We ran hybrid DFT (HSE06) on a F-for-O substitution next to a Hf-for-La substitution in hexagonal lanthana (charge -1, spin 1/2, on the O site with 6 La at a mean 2.73 Å, about C1 symmetry, nucleus: La with 7 O at 2.32 to 2.73 Å, 3.85 Å from the atom with the most spin) (remark: the cell is far too small for this state; the isotropic part lacks core polarization) and found that its principal ¹³⁹La hyperfine value (smallest in size) is 24.1 MHz, its principal ¹³⁹La hyperfine value (middle in size) is 25.1 MHz and its principal ¹³⁹La hyperfine value (largest in size) is 25.5 MHz.
When Al migration by the vacancy mechanism in IrSi [Pnma] (on Si's site, paired with a vacancy of Si, axes b < a < c, rich limits set by the pure elements or spontaneous vacancies, ignoring other compounds) is calculated with DFT (r2SCAN) (remark: this method missed its lab check; diffusion in real samples may be far faster), the activation energy of diffusion with equilibrium vacancies (Ir-rich) is 3.09 eV and the activation energy of diffusion with equilibrium vacancies (Si-rich) is 4.55 eV.
We ran rev-vdW-DF2 on MoS2 [P63/mmc] (2H polytype, in shear on (0001) along [1-100], other stresses relaxed) and found that its true shear stress (at 5.7% shear strain) is 0.58 GPa, its true shear stress (at 6.1% shear strain) is 0.55 GPa and its true shear stress (at 7% shear strain) is 0.42 GPa.
When one impact of a neutral 5 eV Cl atom on bare W(110) (incident along the normal, on a line that passes 0.87 Å from W at the top and 0.84 Å from W 2.1 Å below the top, slab at 0 K, at the moment of the greatest force on the projectile) is calculated with r2SCAN molecular dynamics (remark: one trajectory, not a mean), the force on the projectile is 28.5 eV/Å, the distance from the projectile to the nearest W atom is 1.76 Å and the depth of the projectile (below the host's highest atom, negative above it) is -1.46 Å.
We ran B3LYP-D4/C-PCM on the Sc2O3 model cluster ScF2(H2O)-OSc(OH)2(H2O) at the second intermediate of its scandium–oxygen bond cleavage by H3PO4 in aqueous medium (3 further explicit waters, etchant at 1 mol/L, a path on which the metal first binds the new group; at this point: with the bond whole and a new group other than water on the metal) and found that its Sc-O distance (bond to the leaving group) is 2.345 Å.
When the fragmentation of surface-bound CH2C(CH2)NCH into CH2C(CH2)N and CH adsorbates on NiSi(010) (Ni and Si in the terminating layer, unit cell edges b < a < c) is calculated with RPBE//rev-vdW-DF2 (remark: not checked against measurements), the reaction energy (each species adsorbed separately) is -0.62 eV.
We ran ωB97M-V//r2SCAN+rVV10 on BCl3 on OH/H-terminated GaAs(110), one OH per top Ga and one H per top As (coverage 0.74 per nm², reacted: split into BOHCl2 (with OH from the surface, unbound) and Cl (on Ga), 1 B-Cl bond opened) (remark: not checked against measurements; the surface is metastable, as it has a lower form; other products may be lower) and found that its reactive adsorption energy from the gas (negative if exothermic) is -2.32 eV.
We ran LAK on r2SCAN geometries on an O atom (bonded to 2 In and 1 Zn; 3.00 Å from the defect) at two interstitial H from a split H2 (charge 0; as one H on metal and a hydroxyl; the metals nearest to either H are In at 1.7 Å, Zn at 2.4 Å, Zn at 2.4 Å, In at 2.8 Å and Zn at 3.4 Å) in low-density non-crystalline InGaZnO4 (mass density 4.75 g/cm³) (remark: such values missed their lab check; a learned potential made the glass; the structure isn't a minimum in HSE06) and found that its quadrupole coupling C_Q of ¹⁷O is 3.55 MHz.
We ran r2SCAN+rVV10 on the band of the O-H stretch of weakly hydrogen-bonded OH bonded to Si (one mode per cell) at the reacting site before the step Ta-O-H* + HfCl4 → Ta-O-HfCl3* + HCl (earlier: TaCl5 binds at O-H and loses Cl as HCl, then H2O replaces the grafted group's Cl with OH, releasing HCl (four times)) on α-cristobalite SiO2(101) with 4.9 single silanols per nm² (1.6 nm² cell) (remark: such values missed their lab check in r2SCAN+rVV10; rough for a hydrogen-bonded group) and found that its anharmonic wavenumber (Morse estimate) is 3483 cm-1.
When the band of the symmetric C-H stretch of CH3 bonded to Si (one mode per cell) at the reacting site after the step SiMe3(NMe2) → SiMe3* + NMe2* on clean Mo(110) (slab model with a cell area of 1.1 nm²) is calculated with r2SCAN+rVV10 (remark: not checked against measurements; the product may have lower forms), the infrared intensity (per cell, field normal to the surface) is 11 km/mol.
We ran DFT (r2SCAN) on a Fe-for-Hf substitution in hafnon (hafnium orthosilicate) (global-minimum configuration found for each charge state) (remark: the supercell may bias an open shell's anisotropy; not checked against measurements) and found that its lowest principal value of the elastic dipole (positive if it expands the crystal) (charge -1, Fermi level at the valence band top) is -4.5 eV, its middle principal value of the elastic dipole (positive if it expands the crystal) (charge -1, Fermi level at the valence band top) is -4.5 eV and its highest principal value of the elastic dipole (positive if it expands the crystal) (charge -1, Fermi level at the valence band top) is -0.1 eV.
When a N-for-O substitution next to a Si-for-Y substitution in cubic yttria (charge -2, on the Y site with 6 O at 2.25 to 2.33 Å, atom: N with 1 Si at 1.72 Å and 3 Y at 2.33 to 2.40 Å, part of the defect) is calculated with HSE06 ΔSCF on r2SCAN geometries (remark: such values missed their lab check), the core-level N 1s binding-energy shift (relative to N on O's site at charge -1) is 0.55 eV.